DFT results

Formula & System & Theory & Remark & Vacuum level with the adsorbate relative to that of the adsorbate-free surface [eV] \\
\hline
clean Si(100)-p(2×2) with buckled dimers & reacted SiBr4 (split into Br3Si (on Si) and Br (on Si)), coverage 0.85 per nm² & r2SCAN on r2SCAN+rVV10 geometries & other products may be lower & 0.13 \\
α-cristobalite SiO2(101) with OSiMe3 and OH coverages of 2.4 and 2.4 nm⁻² & reacted acetone (turned into C4H9O (with CH3 from the slab, on Si)), coverage 0.61 per nm² & r2SCAN on r2SCAN+rVV10 geometries & one of several forms of this termination; other products may be lower & 0.11 \\
bare (0001) surface of α-Al2O3 & intact adsorbed AlCl3, coverage 0.73 per nm² & r2SCAN on r2SCAN+rVV10 geometries & - & 0.38 \\
clean m-HfO2(-111) & intact adsorbed GaEt3, coverage 0.76 per nm² & r2SCAN on r2SCAN+rVV10 geometries & - & -0.03 \\
(0001)-oriented β-Si3N4 with surface concentrations of 6.0 × 10¹⁴ NH2/cm² and 6.0 × 10¹⁴ NH/cm² & adsorbed product of the step N-H* + N-Hf(NEtMe)3* → (N)2Hf(NEtMe)2* + HNEtMe (earlier: Hf(NEtMe)4 binds at N-H and loses NEtMe as HNEtMe), coverage 0.67 per nm² & r2SCAN on r2SCAN+rVV10 geometries & the product may have lower forms & 0.29 \\